Relaxed structures from a DFT study of Pd at the coincidence interface of Ir(111) with O-terminated α-quartz SiO2(0001)

They can include metastable forms and reference structures, such as a clean host or a free molecule. Learned potentials proposed many of the starting structures, and made any amorphous part.

A periodic cell (Ir77O48PdSi20), relaxed in r2SCAN with the first 25 atoms held:
146
Lattice="9.5154 2.3545 0 -6.7967 7.0634 0 0.8996 0.0481 23.8872" pbc="T T T"
Ir -0.681 1.996 0.01
Ir 1.991 2.03 0.013
Ir 4.711 2.02 0.024
Ir 7.373 2.006 0.012
Ir -2.09 4.313 0.049
Ir -0.788 6.667 0.036
Ir 4.712 6.738 0.035
Ir 0.621 4.396 0.058
Si 3.661 5.939 20.969
Si 1.976 1.242 21.064
Si 6.921 3.018 21.11
Si -1.114 5.531 21.125
O 3.867 4.544 21.793
O -5.101 6.904 21.824
O 6.925 4.425 21.892
O 2.847 6.952 21.947
O -1.066 4.178 21.991
O 1.692 2.418 22.22
O -1.355 6.789 22.16
O 6.952 1.861 22.285
Ir 4.201 4.455 23.779
Ir -5.232 6.776 23.821
Ir 6.935 4.45 23.862
Ir -2.529 6.747 23.866
Ir 2.864 6.812 23.873
Ir 3.33 1.257 2.138
Ir 4.677 3.616 2.115
Ir 7.413 3.609 2.121
Ir -4.821 5.97 2.141
Ir 0.617 5.973 2.131
Ir 1.98 8.322 2.12
Ir 0.618 1.235 2.192
Ir -0.742 3.593 2.202
Ir 1.994 3.609 2.186
Ir -2.113 5.936 2.208
Ir 6.032 5.944 2.174
Ir 3.32 5.96 2.159
Ir -0.75 8.308 2.227
Ir 1.951 0.452 4.375
Ir -2.122 2.81 4.366
Ir 0.606 2.81 4.405
Ir 3.318 2.806 4.371
Ir 6.035 2.81 4.385
Ir 8.756 2.817 4.371
Ir -3.479 5.178 4.387
Ir -0.768 5.158 4.394
Ir 1.962 5.168 4.387
Ir 4.671 5.159 4.394
Ir -2.115 7.53 4.414
Ir 0.607 7.516 4.386
Ir 3.316 7.513 4.399
Ir -0.777 2.035 6.636
Ir 1.95 2.031 6.622
Ir 4.666 2.044 6.613
Ir 7.382 2.039 6.618
Ir -2.131 4.376 6.614
Ir 0.588 4.389 6.612
Ir 3.309 4.383 6.62
Ir 6.015 4.389 6.594
Ir -6.208 6.741 6.595
Ir -3.483 6.738 6.619
Ir 1.945 6.734 6.628
Ir 4.671 6.737 6.618
Ir -0.765 6.756 6.598
Ir 0.581 1.268 8.791
Ir 4.645 3.592 8.815
Ir 3.284 5.945 8.837
Ir -4.858 5.958 8.776
Ir -2.135 5.971 8.838
Ir 0.571 5.952 8.831
Ir 6.03 5.966 8.815
Ir 1.917 8.311 8.811
Ir 3.29 1.244 8.886
Ir -0.784 3.59 8.868
Ir 1.937 3.598 8.888
Ir 7.373 3.628 8.854
Ir -0.784 8.293 8.861
Ir -3.524 5.226 10.939
Ir 3.288 7.542 10.907
Ir 1.881 0.49 10.969
Ir 3.311 2.803 11.024
Ir 6.056 2.813 10.963
Ir 8.719 2.819 10.96
Ir -0.81 5.178 10.965
Ir 1.915 5.171 10.985
Ir 0.581 7.526 11.047
Ir -2.184 2.85 11.09
Ir 0.52 2.832 11.073
Pd 4.64 5.157 11.104
Ir -2.126 7.537 11.058
O 9.932 2.413 12.581
O -4.245 5.16 12.76
O 2.09 5.201 12.901
O 0.345 2.639 13.044
O 3.569 2.939 12.96
O 6.86 5.385 13.049
O 0.763 7.493 13.015
O -2.06 7.656 13.024
Si 0.27 1.202 13.786
Si 4.594 2.008 13.82
Si 5.967 6.5 13.838
Si 1.198 6.168 13.851
O 5.989 2.803 14.101
O -0.081 5.349 14.403
O 1.573 0.949 14.676
O 8.492 3.222 14.677
O 4.728 5.851 14.657
O -2.672 5.078 14.823
O 2.156 6.578 15.08
O 4.009 1.731 15.299
Si 7.03 3.019 15.338
Si -1.229 5.236 15.529
Si 3.587 6.223 15.743
Si 2.523 1.47 15.852
O 6.938 1.75 16.335
O 6.727 4.322 16.267
O 1.933 2.824 16.487
O -1.06 3.929 16.464
O -1.172 6.536 16.47
O 4.026 7.533 16.547
O 3.419 4.978 16.741
O -4.21 7.415 16.992
Si -2.054 2.978 17.307
Si -0.473 7.7 17.332
Si 2.542 3.887 17.534
Si -5.271 6.363 17.587
O 9.627 2.348 17.948
O 6.334 6.159 18.134
O 1.246 4.54 18.249
O 0.771 7.123 18.205
O 5.188 1.183 18.344
O -1.159 2.221 18.402
O 3.525 3.198 18.607
O -4.596 5.87 18.952
Si 9.165 3.384 19.095
Si 1.251 5.894 19.129
Si 4.433 2.137 19.403
Si -3.558 4.737 19.408
O 2.8 6.012 19.602
O 0.958 1.582 19.86
O -2.224 5.443 19.97
O 8.201 2.694 20.189
O 5.59 2.892 20.229
O 0.316 5.785 20.43
O 3.478 1.349 20.459
O 5.197 6.326 20.602

A periodic cell (Ir77O48PdSi20), relaxed in r2SCAN with the first 25 atoms held:
146
Lattice="9.5154 2.3545 0 -6.7967 7.0634 0 0.8996 0.0481 23.8872" pbc="T T T"
Ir -0.681 1.996 0.01
Ir 1.991 2.03 0.013
Ir 4.711 2.02 0.024
Ir 7.373 2.006 0.012
Ir -2.09 4.313 0.049
Ir -0.788 6.667 0.036
Ir 4.712 6.738 0.035
Ir 0.621 4.396 0.058
Si 3.661 5.939 20.969
Si 1.976 1.242 21.064
Si 6.921 3.018 21.11
Si -1.114 5.531 21.125
O 3.867 4.544 21.793
O -5.101 6.904 21.824
O 6.925 4.425 21.892
O 2.847 6.952 21.947
O -1.066 4.178 21.991
O 1.692 2.418 22.22
O -1.355 6.789 22.16
O 6.952 1.861 22.285
Ir 4.201 4.455 23.779
Ir -5.232 6.776 23.821
Ir 6.935 4.45 23.862
Ir -2.529 6.747 23.866
Ir 2.864 6.812 23.873
Ir 3.339 1.254 2.14
Ir 4.693 3.611 2.123
Ir 7.427 3.609 2.119
Ir -4.811 5.967 2.139
Ir 0.63 5.969 2.128
Ir 1.995 8.318 2.122
Ir 0.632 1.233 2.195
Ir -0.731 3.588 2.202
Ir 2.009 3.608 2.185
Ir -2.104 5.933 2.213
Ir 6.047 5.943 2.174
Ir 3.331 5.959 2.157
Ir -0.733 8.305 2.23
Ir -2.097 2.805 4.366
Ir 0.636 2.807 4.403
Ir 3.347 2.803 4.377
Ir 6.063 2.806 4.392
Ir 8.786 2.81 4.372
Ir -3.444 5.166 4.401
Ir -0.731 5.157 4.382
Ir 1.992 5.163 4.389
Ir 4.697 5.152 4.395
Ir -4.815 7.507 4.373
Ir -2.086 7.519 4.414
Ir 0.632 7.515 4.387
Ir 3.349 7.508 4.411
Ir -0.733 2.025 6.624
Ir 1.991 2.024 6.622
Ir 4.709 2.026 6.615
Ir 7.423 2.03 6.621
Ir -2.083 4.369 6.633
Ir 0.633 4.379 6.614
Ir 3.349 4.374 6.638
Ir 6.063 4.385 6.595
Ir -6.168 6.726 6.598
Ir -3.438 6.729 6.628
Ir -0.717 6.742 6.611
Ir 1.987 6.723 6.619
Ir 4.711 6.732 6.611
Ir 0.623 1.242 8.77
Ir -0.748 3.579 8.842
Ir 4.71 3.575 8.828
Ir 7.447 3.589 8.823
Ir 0.644 5.926 8.846
Ir 6.109 5.938 8.841
Ir -4.81 5.957 8.769
Ir -2.088 5.953 8.849
Ir 1.989 8.264 8.847
Ir 3.34 1.244 8.874
Ir 1.988 3.588 8.871
Ir 3.362 5.918 8.87
Ir -0.726 8.271 8.86
Ir 8.785 2.762 10.942
Ir 1.931 0.496 10.953
Ir 3.395 2.812 11.01
Ir 6.107 2.797 10.95
Ir 4.784 5.135 10.981
Ir -0.771 5.208 10.968
Ir 2.036 5.187 11.016
Ir -3.472 5.255 10.973
Ir 3.399 7.508 10.968
Pd 0.634 2.882 11.101
Ir -2.077 7.529 11.052
Ir 0.641 7.51 11.051
Ir -2.114 2.863 11.256
O 0.335 0.353 12.668
O 4.842 7.629 12.706
O 5.901 5.235 12.802
O -0.826 2.717 12.908
O 1.902 5.108 12.949
O 3.317 2.797 12.952
O 0.717 7.485 13.025
O -2.124 7.586 13.02
Si -0.281 1.43 13.755
Si 0.981 6.109 13.838
Si 5.444 6.52 13.76
Si 4.287 1.862 13.855
O -0.384 5.329 14.236
O 5.574 2.729 14.32
O -2.912 4.874 14.618
O 0.957 1.866 14.678
O 8.133 3.049 14.663
O 4.319 5.916 14.712
O 3.509 1.413 15.196
O 1.779 6.43 15.207
Si 6.73 2.851 15.437
Si -1.496 5.098 15.38
Si 2.006 1.273 15.745
Si 3.168 5.897 15.832
O -5.081 6.786 16.098
O -1.248 3.751 16.248
O -0.068 8.589 16.348
O 6.523 4.136 16.41
O 2.991 4.395 16.387
O -1.46 6.338 16.423
O 3.57 6.868 17.044
O 1.849 2.124 17.102
Si 7.417 5.181 17.274
Si -0.672 7.447 17.314
Si 3.985 8.363 17.447
Si 2.425 3.531 17.634
O 0.594 6.827 18.116
O 2.745 9.135 18.111
O -1.048 2.087 18.234
O 6.416 6.039 18.2
O 1.218 4.314 18.367
O -1.742 8.066 18.36
O -4.338 5.947 18.537
O 3.641 3.231 18.644
Si 9.198 3.302 19.087
Si 1.22 5.74 19.134
Si -3.524 4.781 19.308
Si 4.448 2.07 19.412
O 2.752 5.945 19.616
O 0.992 1.536 19.822
O -2.217 5.464 19.959
O 8.231 2.746 20.238
O 5.648 2.806 20.177
O 3.486 1.348 20.498
O 0.329 5.746 20.466
O 5.116 6.478 20.493

A periodic cell (Ir77O48PdSi20), relaxed in r2SCAN with the first 25 atoms held:
146
Lattice="9.5154 2.3545 0 -6.7967 7.0634 0 0.8996 0.0481 23.8872" pbc="T T T"
Ir -0.681 1.996 0.01
Ir 1.991 2.03 0.013
Ir 4.711 2.02 0.024
Ir 7.373 2.006 0.012
Ir -2.09 4.313 0.049
Ir -0.788 6.667 0.036
Ir 4.712 6.738 0.035
Ir 0.621 4.396 0.058
Si 3.661 5.939 20.969
Si 1.976 1.242 21.064
Si 6.921 3.018 21.11
Si -1.114 5.531 21.125
O 3.867 4.544 21.793
O -5.101 6.904 21.824
O 6.925 4.425 21.892
O 2.847 6.952 21.947
O -1.066 4.178 21.991
O 1.692 2.418 22.22
O -1.355 6.789 22.16
O 6.952 1.861 22.285
Ir 4.201 4.455 23.779
Ir -5.232 6.776 23.821
Ir 6.935 4.45 23.862
Ir -2.529 6.747 23.866
Ir 2.864 6.812 23.873
Ir 3.338 1.251 2.139
Ir 4.691 3.609 2.122
Ir 7.425 3.606 2.118
Ir -4.814 5.968 2.137
Ir 0.628 5.968 2.127
Ir 1.992 8.317 2.122
Ir 0.63 1.229 2.194
Ir -0.732 3.586 2.203
Ir 2.009 3.606 2.187
Ir -2.106 5.931 2.212
Ir 6.044 5.94 2.175
Ir 3.33 5.957 2.154
Ir -0.736 8.302 2.229
Ir -2.098 2.803 4.368
Ir 0.632 2.803 4.398
Ir 3.346 2.798 4.376
Ir 6.06 2.801 4.392
Ir 8.783 2.805 4.373
Ir 4.697 5.15 4.387
Ir -3.459 5.165 4.397
Ir -0.737 5.154 4.378
Ir 1.987 5.157 4.394
Ir -4.819 7.51 4.384
Ir -2.085 7.511 4.419
Ir 0.631 7.512 4.383
Ir 3.346 7.5 4.404
Ir -0.739 2.016 6.624
Ir 1.987 2.021 6.625
Ir 4.702 2.024 6.616
Ir 7.419 2.026 6.62
Ir -2.089 4.363 6.627
Ir 0.628 4.377 6.614
Ir 3.35 4.372 6.624
Ir 6.056 4.375 6.596
Ir -6.176 6.723 6.602
Ir -3.444 6.723 6.627
Ir -0.723 6.74 6.609
Ir 1.984 6.718 6.62
Ir 4.704 6.722 6.617
Ir 0.617 1.238 8.783
Ir -0.749 3.584 8.829
Ir 4.681 3.57 8.84
Ir 7.432 3.577 8.822
Ir -4.819 5.947 8.767
Ir -2.097 5.944 8.844
Ir 0.624 5.936 8.819
Ir 6.099 5.931 8.824
Ir 3.34 1.224 8.876
Ir 1.975 3.572 8.869
Ir 3.355 5.904 8.871
Ir 1.986 8.238 8.856
Ir -0.731 8.264 8.864
Ir 8.793 2.758 10.943
Ir 1.919 0.49 10.966
Ir 0.554 2.822 10.976
Ir 3.354 2.785 11.008
Ir 6.101 2.78 10.956
Ir 4.818 5.127 10.975
Ir -3.467 5.239 10.97
Ir -0.781 5.185 10.961
Ir 3.411 7.506 10.965
Pd 2.022 5.144 11.124
Ir -2.077 7.524 11.057
Ir 0.63 7.512 11.056
Ir -2.092 2.862 11.301
O 0.333 0.259 12.694
O 4.861 7.62 12.699
O -0.579 2.721 12.807
O 5.956 5.248 12.826
O 3.344 2.789 12.947
O 0.72 7.476 13.02
O -2.113 7.582 13.027
O 1.988 5.107 13.087
Si -0.19 1.402 13.744
Si 5.469 6.535 13.773
Si 4.321 1.869 13.854
Si 1.017 6.115 13.866
O 5.612 2.746 14.292
O -0.364 5.35 14.261
O 8.136 3.171 14.638
O -2.89 4.902 14.622
O 1.039 1.83 14.665
O 4.342 5.949 14.731
O 3.577 1.44 15.224
O 1.784 6.501 15.248
Si 6.748 2.896 15.426
Si -1.479 5.131 15.396
Si 2.076 1.278 15.766
Si 3.176 5.936 15.839
O -5.008 6.795 16.127
O 6.762 1.566 16.334
O -1.244 3.783 16.266
O 6.522 4.167 16.411
O 3.001 4.429 16.387
O -1.442 6.376 16.432
O 1.871 2.152 17.101
O 3.59 6.893 17.061
Si 7.41 5.213 17.282
Si -0.652 7.495 17.308
Si 3.998 8.388 17.465
Si 2.431 3.567 17.632
O 0.6 6.877 18.134
O 2.745 9.184 18.078
O 6.397 6.074 18.191
O -1.067 2.121 18.258
O 1.212 4.35 18.347
O -1.739 8.119 18.335
O -4.361 5.976 18.591
O 3.632 3.269 18.661
Si 9.19 3.323 19.085
Si 1.219 5.767 19.133
Si -3.532 4.795 19.323
Si 4.441 2.096 19.409
O 2.752 5.959 19.616
O 0.983 1.545 19.83
O -2.218 5.471 19.962
O 8.225 2.74 20.228
O 5.641 2.817 20.187
O 3.482 1.353 20.485
O 0.328 5.749 20.464
O 5.122 6.473 20.505

A slab (Ir77O48PdSi20), relaxed in r2SCAN with the first 25 atoms held:
146
Lattice="9.5154 2.3545 0 -6.7967 7.0634 0 0 0 35.48" pbc="T T F"
Si 3.661 5.939 15.06
Si 1.976 1.242 15.155
Si 6.921 3.018 15.202
Si -1.114 5.531 15.216
O 3.867 4.544 15.885
O -5.101 6.904 15.916
O 6.925 4.425 15.984
O 2.847 6.952 16.038
O -1.066 4.178 16.082
O 1.692 2.418 16.311
O -1.355 6.789 16.251
O 6.952 1.861 16.377
Ir 4.201 4.455 17.87
Ir -5.232 6.776 17.913
Ir 0.219 2.044 17.989
Ir 2.89 2.078 17.992
Ir 5.61 2.068 18.002
Ir 8.272 2.054 17.991
Ir -3.903 4.432 18.013
Ir -1.19 4.361 18.028
Ir 1.52 4.444 18.036
Ir 6.935 4.45 17.953
Ir -2.529 6.747 17.958
Ir 0.112 6.715 18.015
Ir 2.864 6.812 17.964
O -1.041 1.634 6.499
O 3.726 2.918 6.501
O -4.229 4.865 6.527
O 0.684 6.342 6.507
O -1.402 2.83 7.515
O -4.854 6.012 7.459
O 0.127 7.461 7.52
O 3.143 3.935 7.606
Si -0.589 1.526 8.05
Si 4.14 2.728 8.054
Si -3.88 4.882 8.108
Si 0.963 6.187 8.093
O 0.94 1.608 8.489
O 5.607 3.059 8.578
O -2.447 5.329 8.648
O 2.394 6.428 8.745
O 3.525 1.545 8.96
O 0.173 5.122 9.006
O 8.184 2.906 9.09
O 4.988 6.158 9.125
Si 2.058 1.341 9.615
Si 6.704 2.78 9.725
Si -1.277 5.021 9.711
Si 3.526 6.044 9.822
O -4.832 6.916 10.245
O -1.457 3.533 10.307
O -0.258 8.36 10.316
O 3.299 4.565 10.437
O 1.864 2.394 10.826
O 6.531 3.852 10.931
O -1.366 6.073 10.935
O 3.45 7.106 11.033
Si -2.211 2.787 11.529
Si -5.529 6.186 11.521
Si -0.685 7.406 11.543
Si 2.509 3.679 11.554
O -6.774 7.064 12.049
O 1.282 4.502 12.216
O -3.247 3.761 12.279
O 0.669 7.042 12.354
O -1.778 8.106 12.487
O -1.097 2.329 12.595
O 3.566 3.219 12.68
O -4.461 6.013 12.726
Si -0.341 1.057 13.213
Si 1.255 5.794 13.199
Si -3.583 4.847 13.436
Si 4.417 2.132 13.512
O 2.784 5.936 13.696
O 1.009 1.568 13.915
O -2.246 5.497 14.062
O 8.233 2.719 14.317
O 5.638 2.868 14.253
O 0.323 5.648 14.499
O 3.489 1.397 14.611
O 5.119 6.504 14.636
Ir -1.187 1.299 20.096
Ir 4.237 1.306 20.116
Ir 5.588 3.658 20.106
Ir -3.914 6.015 20.118
Ir 1.525 6.013 20.112
Ir 4.231 6.007 20.134
Ir 2.893 8.371 20.096
Ir 1.532 1.281 20.176
Ir -2.567 3.631 20.155
Ir 0.167 3.639 20.184
Ir 2.9 3.656 20.166
Ir -1.207 5.982 20.19
Ir 0.159 8.354 20.213
Ir -1.202 2.848 22.349
Ir 0.163 0.497 22.352
Ir 1.524 2.848 22.39
Ir 6.96 2.848 22.384
Ir 4.241 2.85 22.352
Ir -2.561 5.213 22.373
Ir 0.16 5.209 22.372
Ir 2.895 5.207 22.373
Ir 5.597 5.2 22.372
Ir -3.918 7.552 22.359
Ir -1.192 7.564 22.392
Ir 1.527 7.557 22.354
Ir 4.241 7.554 22.381
Ir 0.166 2.065 24.599
Ir 2.885 2.067 24.604
Ir 5.6 2.07 24.605
Ir 8.32 2.072 24.597
Ir -3.915 4.42 24.601
Ir -1.199 4.418 24.6
Ir 1.523 4.42 24.604
Ir 4.244 4.421 24.603
Ir 6.963 4.421 24.594
Ir -5.275 6.774 24.593
Ir -2.557 6.775 24.6
Ir 0.166 6.777 24.603
Ir 2.884 6.777 24.594
Ir -1.201 1.279 26.801
Ir 1.527 1.283 26.803
Ir 4.26 1.289 26.804
Ir -2.558 3.624 26.808
Ir 0.163 3.635 26.799
Ir 2.884 3.638 26.809
Ir 5.608 3.638 26.805
Ir -3.917 5.99 26.806
Ir -1.192 5.99 26.799
Ir 1.525 5.998 26.791
Ir 4.239 5.992 26.813
Ir 0.164 8.356 26.82
Ir 2.869 8.359 26.804
Ir 0.197 0.5 28.967
Ir 4.21 2.845 28.97
Ir -1.182 2.88 28.969
Ir 1.531 2.853 28.979
Ir -2.542 5.217 28.977
Ir 0.159 5.2 28.972
Ir 2.88 5.215 28.976
Ir 5.594 5.238 28.971
Ir -1.213 7.53 28.97
Ir 1.549 7.538 28.971
Ir 4.237 7.549 28.98
Ir -3.919 7.569 28.976
Pd 6.96 2.856 29.14

A slab (Ir78O48PdSi20), relaxed in r2SCAN with the first 25 atoms held:
147
Lattice="9.5154 2.3545 0 -6.7967 7.0634 0 0 0 35.48" pbc="T T F"
Si 3.661 5.939 15.06
Si 1.976 1.242 15.155
Si 6.921 3.018 15.202
Si -1.114 5.531 15.216
O 3.867 4.544 15.885
O -5.101 6.904 15.916
O 6.925 4.425 15.984
O 2.847 6.952 16.038
O -1.066 4.178 16.082
O 1.692 2.418 16.311
O -1.355 6.789 16.251
O 6.952 1.861 16.377
Ir 4.201 4.455 17.87
Ir -5.232 6.776 17.913
Ir 0.219 2.044 17.989
Ir 2.89 2.078 17.992
Ir 5.61 2.068 18.002
Ir 8.272 2.054 17.991
Ir -3.903 4.432 18.013
Ir -1.19 4.361 18.028
Ir 1.52 4.444 18.036
Ir 6.935 4.45 17.953
Ir -2.529 6.747 17.958
Ir 0.112 6.715 18.015
Ir 2.864 6.812 17.964
O -1.039 1.631 6.498
O 3.727 2.914 6.501
O -4.232 4.861 6.526
O 0.682 6.344 6.506
O -1.4 2.829 7.512
O -4.856 6.009 7.458
O 0.126 7.462 7.521
O 3.144 3.933 7.604
Si -0.587 1.525 8.05
Si 4.141 2.726 8.054
Si -3.881 4.879 8.107
Si 0.961 6.187 8.092
O 0.942 1.608 8.489
O 5.607 3.059 8.578
O -2.449 5.326 8.646
O 2.394 6.426 8.743
O 3.526 1.544 8.961
O 0.171 5.122 9.005
O 8.185 2.907 9.09
O 4.987 6.156 9.125
Si 2.059 1.34 9.616
Si 6.705 2.781 9.725
Si -1.279 5.021 9.71
Si 3.525 6.043 9.822
O -4.832 6.915 10.245
O -1.457 3.533 10.307
O -0.256 8.361 10.318
O 3.297 4.565 10.437
O 1.864 2.392 10.827
O 6.532 3.852 10.931
O -1.368 6.075 10.932
O 3.448 7.106 11.033
Si -2.21 2.787 11.529
Si -5.529 6.185 11.521
Si -0.685 7.405 11.542
Si 2.509 3.678 11.554
O -6.774 7.063 12.05
O 1.281 4.499 12.218
O -3.247 3.76 12.28
O 0.668 7.039 12.353
O -1.777 8.105 12.488
O -1.097 2.329 12.595
O 3.567 3.219 12.68
O -4.462 6.011 12.726
Si -0.341 1.057 13.213
Si 1.255 5.793 13.2
Si -3.583 4.847 13.436
Si 4.417 2.132 13.512
O 2.784 5.936 13.696
O 1.009 1.569 13.916
O -2.246 5.496 14.062
O 8.233 2.719 14.317
O 5.637 2.867 14.254
O 0.323 5.648 14.5
O 3.489 1.397 14.612
O 5.119 6.504 14.637
Ir -1.187 1.299 20.096
Ir 4.237 1.304 20.115
Ir 5.591 3.656 20.11
Ir -3.914 6.014 20.119
Ir 1.525 6.014 20.11
Ir 4.231 6.008 20.134
Ir 2.889 8.369 20.098
Ir 1.532 1.28 20.175
Ir -2.566 3.631 20.155
Ir 0.166 3.638 20.182
Ir 2.903 3.655 20.163
Ir -1.208 5.984 20.192
Ir 0.159 8.353 20.212
Ir 0.166 0.498 22.355
Ir -1.201 2.848 22.352
Ir 1.529 2.85 22.384
Ir 4.239 2.852 22.356
Ir 6.959 2.852 22.381
Ir -2.562 5.211 22.375
Ir 0.16 5.2 22.367
Ir 2.89 5.21 22.365
Ir 5.596 5.202 22.375
Ir -3.919 7.552 22.36
Ir -1.194 7.561 22.392
Ir 1.529 7.556 22.356
Ir 4.242 7.553 22.383
Ir 0.165 2.066 24.598
Ir 2.884 2.067 24.604
Ir 5.6 2.057 24.594
Ir 8.31 2.078 24.585
Ir -3.917 4.42 24.603
Ir -1.196 4.421 24.605
Ir 1.523 4.42 24.599
Ir 4.243 4.417 24.605
Ir 6.96 4.419 24.601
Ir -5.278 6.774 24.598
Ir -2.556 6.774 24.606
Ir 0.176 6.781 24.586
Ir 2.882 6.777 24.599
Ir -1.195 1.284 26.802
Ir 1.526 1.282 26.812
Ir 4.242 1.283 26.8
Ir -2.56 3.644 26.807
Ir 0.163 3.635 26.805
Ir 2.881 3.639 26.814
Ir 5.599 3.643 26.812
Ir -3.918 5.988 26.813
Ir -1.196 5.99 26.813
Ir 1.523 5.994 26.794
Ir 4.242 5.992 26.822
Ir 0.165 8.347 26.817
Ir 2.886 8.347 26.807
Ir 0.163 0.498 28.973
Ir -1.185 2.844 28.979
Ir 1.524 2.857 28.984
Ir 4.245 2.852 28.973
Ir 6.955 2.855 28.977
Ir -2.533 5.228 29.001
Ir 0.164 5.205 28.973
Ir 2.869 5.201 28.984
Ir 5.611 5.182 29.002
Ir -3.911 7.574 28.982
Ir -1.193 7.556 28.975
Ir 1.528 7.567 28.973
Ir 4.215 7.572 29.004
Pd -3.913 4.426 31.051

A slab (Ir77O48PdSi20), relaxed in r2SCAN with the first 25 atoms held:
146
Lattice="9.5154 2.3545 0 -6.7967 7.0634 0 0 0 35.48" pbc="T T F"
Si 3.661 5.939 15.06
Si 1.976 1.242 15.155
Si 6.921 3.018 15.202
Si -1.114 5.531 15.216
O 3.867 4.544 15.885
O -5.101 6.904 15.916
O 6.925 4.425 15.984
O 2.847 6.952 16.038
O -1.066 4.178 16.082
O 1.692 2.418 16.311
O -1.355 6.789 16.251
O 6.952 1.861 16.377
Ir 4.201 4.455 17.87
Ir -5.232 6.776 17.913
Ir 0.219 2.044 17.989
Ir 2.89 2.078 17.992
Ir 5.61 2.068 18.002
Ir 8.272 2.054 17.991
Ir -3.903 4.432 18.013
Ir -1.19 4.361 18.028
Ir 1.52 4.444 18.036
Ir 6.935 4.45 17.953
Ir -2.529 6.747 17.958
Ir 0.112 6.715 18.015
Ir 2.864 6.812 17.964
O -1.038 1.631 6.499
O 3.728 2.913 6.5
O -4.233 4.864 6.527
O 0.68 6.344 6.508
O -1.399 2.829 7.513
O -4.856 6.011 7.46
O 0.126 7.462 7.523
O 3.145 3.932 7.603
Si -0.586 1.525 8.05
Si 4.142 2.725 8.054
Si -3.881 4.881 8.108
Si 0.962 6.187 8.093
O 0.942 1.608 8.489
O 5.608 3.059 8.578
O -2.447 5.327 8.646
O 2.395 6.425 8.742
O 3.527 1.544 8.961
O 0.173 5.121 9.006
O 8.186 2.907 9.091
O 4.988 6.157 9.126
Si 2.06 1.34 9.616
Si 6.706 2.78 9.725
Si -1.278 5.021 9.71
Si 3.525 6.044 9.821
O -4.831 6.915 10.245
O -1.457 3.533 10.307
O -0.256 8.36 10.317
O 3.298 4.565 10.437
O 1.865 2.393 10.827
O 6.532 3.852 10.931
O -1.368 6.075 10.933
O 3.447 7.107 11.032
Si -2.21 2.787 11.529
Si -5.529 6.185 11.521
Si -0.685 7.405 11.542
Si 2.509 3.678 11.554
O -6.774 7.064 12.049
O 1.282 4.5 12.217
O -3.247 3.76 12.279
O 0.668 7.039 12.352
O -1.777 8.105 12.488
O -1.097 2.329 12.594
O 3.567 3.219 12.68
O -4.462 6.011 12.726
Si -0.341 1.057 13.212
Si 1.255 5.793 13.2
Si -3.583 4.847 13.436
Si 4.417 2.132 13.512
O 2.784 5.936 13.696
O 1.01 1.568 13.915
O -2.246 5.496 14.062
O 8.233 2.719 14.317
O 5.637 2.867 14.254
O 0.323 5.649 14.5
O 3.489 1.396 14.611
O 5.119 6.503 14.637
Ir -1.185 1.3 20.096
Ir 4.235 1.306 20.114
Ir 5.588 3.659 20.105
Ir -3.914 6.015 20.119
Ir 1.525 6.012 20.108
Ir 4.23 6.008 20.135
Ir 2.893 8.371 20.094
Ir 1.527 1.279 20.18
Ir -2.567 3.629 20.155
Ir 0.167 3.644 20.187
Ir 2.905 3.651 20.169
Ir -1.208 5.981 20.188
Ir 0.159 8.353 20.214
Ir 0.162 0.495 22.36
Ir -1.202 2.847 22.351
Ir 1.53 2.85 22.378
Ir 4.245 2.85 22.361
Ir 6.96 2.848 22.382
Ir -2.562 5.213 22.375
Ir 0.159 5.206 22.372
Ir 2.889 5.211 22.364
Ir 5.597 5.202 22.376
Ir -3.917 7.553 22.358
Ir -1.191 7.563 22.393
Ir 1.527 7.556 22.356
Ir 4.241 7.552 22.383
Ir 0.167 2.068 24.598
Ir 2.881 2.067 24.604
Ir 5.581 2.079 24.587
Ir 8.338 2.081 24.581
Ir -3.916 4.419 24.602
Ir -1.199 4.415 24.601
Ir 1.525 4.417 24.598
Ir 4.242 4.423 24.602
Ir 6.961 4.411 24.605
Ir -5.271 6.773 24.595
Ir -2.549 6.779 24.609
Ir 0.167 6.755 24.581
Ir 2.876 6.78 24.602
Ir -1.182 1.295 26.809
Ir 1.531 1.282 26.812
Ir 4.227 1.287 26.807
Ir -2.557 3.644 26.808
Ir 0.162 3.632 26.805
Ir 2.88 3.642 26.814
Ir 5.594 3.654 26.814
Ir -3.921 5.989 26.815
Ir -1.204 5.979 26.814
Ir 1.528 5.978 26.801
Ir 4.243 5.989 26.826
Pd 0.165 8.347 26.783
Ir 2.9 8.346 26.808
Ir 0.152 0.489 28.97
Ir -1.188 2.843 28.98
Ir 4.26 2.844 28.97
Ir 1.524 2.857 28.987
Ir 6.963 2.872 28.991
Ir -2.548 5.21 28.984
Ir 0.164 5.221 28.969
Ir 2.87 5.204 28.985
Ir 5.606 5.205 28.985
Ir -3.909 7.571 28.984
Ir -1.21 7.552 28.989
Ir 1.541 7.551 28.986
Ir 4.239 7.564 28.988
